DFT results

Within rev-vdW-DF2, an ordered monolayer of the thiol C6HF5S (R-SH → RS* + ½ H2, R = pentafluorophenyl) on bare Cu(100) (2.63 molecules per nm², 1 per cell) (remark: not checked against measurements) is found to have a substrate work function before coating of 4.81 eV.